Si (space group P6_3/mmc), Si-site As substitution at the I3 (T2) fault lying in the (0001) plane, charge q = +1, vs. the same site in the bulk crystal by HSE06 on r2SCAN geometries (VASP) (remark: not checked against measurements) → site energy at 1.2 Å from the fault center (hexagonal stacking) -0.021 eV, relative energy of the site with local cubic stacking at a distance of 2.0 Å from the middle of the fault 0.007 eV
Ru (space group P6_3/mmc), silicon impurity atom on the (0001) facet, unreconstructed, B-type step (close-packed, triangular microfacet) on the vicinal (01-19) surface, mean terrace width 10.5 Å, alternating A and B steps, one Si per 8.1 Å of step edge, relative to Si substituting for a surface-layer Ru atom at the terrace centre by RPBE on rescaled PBEsol geometries (remark: not checked against measurements) → site energy for substitution of a step-edge Ru atom -0.30 eV, substitutional site energy at a surface-layer Ru position at the step bottom 0.59 eV, site energy as a step-attached adatom (extra Ru atom referenced to the bulk) 0.07 eV, site energy as a terrace adatom (extra Ru atom referenced to the bulk) 0.75 eV